Compound & Symmetry & System & Theory & Result \\
\hline
ZrCl$_{3}$ & P6$_{3}$/mcm, no. 193 & under biaxial strain of -2.4% in the (10$\bar{1}$0) plane & LDA & energy relative to the unstrained cell 6.502 meV/atom; mean in-plane stress, positive in tension -2.098 GPa \\
cassiterite (SnO$_{2}$) & - & under biaxial strain of +1.2% in the (001) plane & PBEsol & energy relative to the unstrained cell 2.726 meV/atom; mean in-plane stress, positive in tension 3.278 GPa \\
WMoS$_{4}$ & P$\bar{6}$m2, no. 187 & uniaxially strained by +2% along [1$\bar{1}$00], zero transverse strain & PBE+D3(BJ) & energy relative to the unstrained cell 4.708 meV/atom; uniaxial stress, positive in tension 4.515 GPa \\
La$_{4}$CuAlO$_{8}$ & C2/m, no. 12 & under biaxial strain of +1.2% in the (010) plane & PBEsol & energy relative to the unstrained cell 2.431 meV/atom; mean in-plane stress, positive in tension 2.619 GPa \\